Calculated properties

With r2SCAN+rVV10, we obtain for K<sub>2</sub>SrZrTe<sub>4</sub> [#10] an electron effective mass along b of 0.22 m_0, an electron effective mass along a direction 2° from [101] of 1.5 m_0 and an electron effective mass along a direction 2° from [10−1] of 8.0 m_0.

With r²SCAN, we obtain for Y2CoSn6 [Cmmm] an electric field gradient V<sub>zz</sub> at Y of -0.98 ×10²¹ V/m², a η of the EFG at Y of 0.45, an electric field gradient V<sub>zz</sub> at Co of -1.08 ×10²¹ V/m², a η of the EFG at Co of 0.36, an abs(C<sub>Q</sub>) for Co of 11.0 MHz and a highest nuclear quadrupole resonance frequency of cobalt of 2.33 MHz.